First-principles data

Compound & Symmetry & Case & Method & Remark & Result & experiment \\
\hline
Bi2Te2Se & R3m & sheet, 1-layer slab & PBE+D3(BJ) & - & computed band gap Eg 1.11 eV & bulk Bi2Te2Se (R-3m): band gap 0.3 eV \\
CuPt-type AlInP2 & - & Ge_P (next to 3 Al and 1 In), site fraction 1/14 & DFT (PBEsol) & - & cell parameter a 4.013 Å; c-axis length 19.79 Å; mean distance between the dopant and its 4 nearest neighbours 2.495 Å; atomic volume change ΔΩ/Ω0 0.893 % & - \\
(110)-oriented SnSiO4 surface & C222_1 & film 5.1 angstroms in thickness & DFT-LDA & doubtful: it includes the strain energy of another functional's geometry & surface energy 0.45 J m-2 & - \\
GaInPSb & P3m1 & Si_P (next to 1 Ga and 3 In), site fraction 1/8 & DFT (PBEsol) & - & computed energy of the lowest unoccupied state relative to the highest occupied state 0.000 eV & - \\
silicon(IV) oxide & Ima2 & neutral Vac_Si, 36-atom simulation cell & HSE06@PBE & - & computed width of the largest electronic gap close to EF 3.648 eV; computed energy of the lowest unoccupied state relative to the highest occupied state 1.041 eV; total spin moment ms of the cell 4 μ_B; highest spin moment of any atom 0.545 μ_B & undoped SiO2 (quartz, P3121): band gap 9.0 eV (approximate) \\
In2PAs & R3m & (11-20) surface, 4.3 Å film & DFT (PBE) & - & surface energy 0.40 J m-2 & - \\
Cd2AsBr & R3m & sheet, number of layers: 4 & LAK & doubtful & work function φ 4.59 eV & - \\
Al2TeSe & - & sheet & LAK & doubtful & ionization energy 5.51 eV & - \\
ZrTiSi2 & Pmn21 & (100) surface, 9.2 Å film & DFT (PBE) & - & work function φ 3.68 eV & - \\
NiCoB & Ima2 & - & r2SCAN meta-GGA & doubtful: it includes the strain energy of another functional's geometry & formation enthalpy -0.19 eV per atom & - \\
(001)-oriented LaSrI4 surface & C2/c & film 9.3 angstroms in thickness & DFT (PBE) & - & density of states N(E) averaged over approximately EF ± 0.2 eV 0.720 states/eV per atom & - \\
AlScYN3 & Pmmm & - & WC & doubtful & average electron effective mass 0.31 m_0 & - \\
Al3BNP3 & Amm2 & - & MACE-MPA-0 (machine-learned potential) & - & formation enthalpy -0.60 eV per atom & - \\
Ga4NP3 & P-4m2 & neutral P_i, 32-atom supercell, elemental reference states & DFT (PBE) & - & E_form 1.20 eV & - \\
(10-10)-oriented hcp gold surface & - & film 10.1 angstroms in thickness & r2SCAN meta-GGA & - & work function φ 5.27 eV & Au (Fm-3m): work function 5.31 eV (photoelectric) \\
(11-20)-oriented AlGa3PAs3 surface & R3m & film 9.9 angstroms in thickness & DFT-LDA & - & electron affinity χ 4.44 eV & - \\